[r²SCAN+rVV10] orthorhombic FeP3N6 (Pna21, no. 33): theoretical density = 3.43 g cm⁻³, energy above the convex hull of competing phases = -23 meV atom⁻¹, crystal binding energy relative to isolated atoms = 4.87 eV atom⁻¹
[r²SCAN+U] monoclinic V2SiO6 (C2, no. 5): calculated electronic band gap = 1.16 eV
[r²SCAN] monoclinic AlCo2W3 (P2, no. 3): theoretical density = 14.21 g cm⁻³, energy above the convex hull of competing phases = 61 meV atom⁻¹, crystal binding energy relative to isolated atoms = 6.28 eV atom⁻¹, N(EF) = 0.46 per eV per atom
[r²SCAN] monoclinic YLa3O6 (C2/m, no. 12): formation enthalpy = -3.71 eV atom⁻¹